Computed values

transition-state theory on r2SCAN+rVV10 run on clean Si(001) 2×1, reaction C (second layer) + Si (top layer) → C (top layer) + Si (second layer) (direct exchange between the top two layers; the two bonded atoms swap places directly, with no adatom or vacancy to help), 2.36 nm² surface cell (remark: not checked against measurements; a bare dimer is flat rather than buckled in some state; a structure isn't fully relaxed; its electronic state is in doubt) finished: log10[k(400 °C)/s⁻¹], starting from an intermediate = -0.4, log10[k(600 °C)/s⁻¹], starting from an intermediate = 2.8, log10[k(800 °C)/s⁻¹], starting from an intermediate = 4.8, log10[k(1000 °C)/s⁻¹], starting from an intermediate = 6.1
transition-state theory on r2SCAN+rVV10 run on OH-terminated amorphous InGaZnO₄ (6.9 OH/nm²), reaction O-H* + O-W(NtBu)2(NMe2)* → (O)2W(NtBu)2* + HNMe2 (later ligand exchange; following O-H* + W(NtBu)2(NMe2)2 → O-W(NtBu)2(NMe2)* + HNMe2; the grafted W is bonded to one O and one OH of the surface), 1.16 nm² surface cell (remark: this method missed its lab check on barriers; one patch of a glass that a learned potential made) finished: log k (base 10, s⁻¹), 100 °C = 0.3, log k (base 10, s⁻¹), 200 °C = 2.9, log k (base 10, s⁻¹), 300 °C = 4.6, log k (base 10, s⁻¹), 400 °C = 5.8
transition-state theory on HSE06-D3(BJ)//r2SCAN+rVV10 run on hydroxylated α-cristobalite SiO₂(101) with 4.9 single silanols per nm², reaction O-SiH2(NHtBu)* + NH3 → O-SiH2(NH2)* + tBuNH2 (co-reactant's ligand exchange; following O-H* + SiH2(NHtBu)2 → O-SiH2(NHtBu)* + tBuNH2; the grafted Si is bonded to one O of the surface), 1.63 nm² surface cell (remark: r2SCAN+rVV10 missed its lab check on barriers; a higher saddle may lie on the way; a lower path may exist; the products lie above the transition state) finished: log10 of the surface reaction rate constant in s⁻¹, starting from the adsorbed state, at 300 °C = 3.5, log10 of the surface reaction rate constant in s⁻¹, starting from the adsorbed state, at 400 °C = 4.7
transition-state theory on ωB97M-V//r2SCAN+rVV10 run on otherwise H-covered GaN(0001), with one In atom in the nearest like top site that isn't bonded to the site, reaction NH2* + H* → NH3(g) (recombinative desorption) at two neighbouring top atoms (Ga-NH2 and Ga-H), H on three top atoms in four, 1.05 nm² cell (remark: r2SCAN+rVV10 missed its lab check on barriers; the products lie above the transition state) finished: log k (base 10, s⁻¹), 700 °C = 4.2, log k (base 10, s⁻¹), 900 °C = 5.6, log k (base 10, s⁻¹), 1100 °C = 6.6
transition-state theory on RPBE//r2SCAN+rVV10 run on bare Ru(0001) surface, reaction SiMe3* → SiMe2* + Me* (further dissociation; following SiMe3(NMe2) → SiMe3* + NMe2*; the grafted Si is bonded to three Ru of the surface), 1.01 nm² surface cell (remark: not checked against measurements) finished: log k (base 10, s⁻¹), 100 °C = 9.4, log k (base 10, s⁻¹), 200 °C = 10.1, log k (base 10, s⁻¹), 300 °C = 10.5, log k (base 10, s⁻¹), 400 °C = 10.8
transition-state theory on rev-vdW-DF2//r2SCAN+rVV10 run on Si(100)-(2×1), with one OH and one H on each dimer, and every OH on the same side of the row, etch step (*Si)2(*SiH)Si(OH) + H2O(g) + H2O(g) → (*Si)2Si(OH)2 + *SiH2 + H2O(g) (H2O breaking the Si-Si dimer bond, with a second H2O as the proton's relay), 1.18 nm² cell (remark: r2SCAN+rVV10 missed its lab check on barriers; a higher saddle may lie on the way) finished: log10 of the surface reaction rate constant in s⁻¹ at 25 °C, from the adsorbed state = -14.5, log10 of the surface reaction rate constant in s⁻¹ at 250 °C, from the adsorbed state = -3.2, log10 of the surface reaction rate constant in s⁻¹ at 600 °C, from the adsorbed state = 2.7
transition-state theory on rev-vdW-DF2//r2SCAN+rVV10 run on (110) surface of niobium carrying 3.3 Br per nm² on the terrace, etch step *NbBr2 + *Br → NbBr3(g) (the Nb is an adatom, and takes Br from the terrace), 1.23 nm² surface cell (remark: not checked against measurements; the products lie above the transition state) finished: base-10 logarithm of the rate constant over the barrier, in s⁻¹, at 25 °C = 6.2, base-10 logarithm of the rate constant over the barrier, in s⁻¹, at 250 °C = 9.1, base-10 logarithm of the rate constant over the barrier, in s⁻¹, at 600 °C = 10.7
transition-state theory on r2SCAN+rVV10 run on AlN(101̄0) passivated with NH₂ on Al and H on N, one on each top-layer atom, reaction N-H* + Hf(NEtMe)4 → N-Hf(NEtMe)3* + HNEtMe (first ligand exchange), 0.93 nm² surface cell (remark: this method missed its lab check on barriers; crowded by its periodic images) finished: log10 of the surface reaction rate constant in s⁻¹, starting from the adsorbed state, at 100 °C = 3.8, log10 of the surface reaction rate constant in s⁻¹, starting from the adsorbed state, at 200 °C = 5.7, log10 of the surface reaction rate constant in s⁻¹, starting from the adsorbed state, at 300 °C = 7.0, log10 of the surface reaction rate constant in s⁻¹, starting from the adsorbed state, at 400 °C = 7.8
transition-state theory on rev-vdW-DF2//r2SCAN+rVV10 run on β-Si₃N₄(0001) slab covered with 6.0 F/nm² and 6.0 NH/nm², etch step (*N)2(*NH)SiF + HF(g) + HF(g) → (*N)2SiF2···*NH2 + HF(g) (HF adding across the Si-N back bond (to *NH), with a second HF as the proton's relay), 1.50 nm² surface cell (remark: r2SCAN+rVV10 missed its lab check on barriers; a lower path may exist) finished: log10 k (k in s⁻¹, reaction from the adsorbed state, 25 °C) = -4.8, log10 k (k in s⁻¹, reaction from the adsorbed state, 250 °C) = 1.6, log10 k (k in s⁻¹, reaction from the adsorbed state, 600 °C) = 4.8
transition-state theory on RPBE//r2SCAN+rVV10 run on clean Si(001)-2×1 with a single P atom immediately beneath the site, reaction AsH3(g) → AsH2* + H* (dissociative adsorption) at the two atoms of one dimer (bare Si and bare Si), 2.36 nm² surface cell (remark: r2SCAN+rVV10 missed its lab check on barriers; a lower path may exist; the adsorbed state is at another site) finished: log10 of the surface reaction rate constant in s⁻¹, starting from the adsorbed state, at 400 °C = 8.3, log10 of the surface reaction rate constant in s⁻¹, starting from the adsorbed state, at 600 °C = 9.2, log10 of the surface reaction rate constant in s⁻¹, starting from the adsorbed state, at 800 °C = 9.7, log10 of the surface reaction rate constant in s⁻¹, starting from the adsorbed state, at 1000 °C = 10.1
transition-state theory on r2SCAN+rVV10 run on unpassivated Ge(100) p(2×2) surface with buckled dimers, reaction HfCl3* → HfCl2* + Cl* (further dissociation; following HfCl4 → HfCl3* + Cl*; the grafted Hf is bonded to two Ge of the surface), 1.28 nm² surface cell (remark: not checked against measurements) finished: log k (base 10, s⁻¹), 100 °C = -8.3, log k (base 10, s⁻¹), 200 °C = -3.8, log k (base 10, s⁻¹), 300 °C = -0.8, log k (base 10, s⁻¹), 400 °C = 1.2
transition-state theory on r2SCAN+rVV10 run on H-passivated Si(001)-(2×1) with rebonded SB step edges, reaction H* + H* → H2(g) (recombinative desorption) at two neighbouring rebonded atoms at a step's foot (Si-H and Ge-H), 4.73 nm² surface cell (remark: this method missed its lab check on barriers) finished: log k (base 10, s⁻¹), 400 °C = -0.5, log k (base 10, s⁻¹), 600 °C = 2.9, log k (base 10, s⁻¹), 800 °C = 5.1, log k (base 10, s⁻¹), 1000 °C = 6.6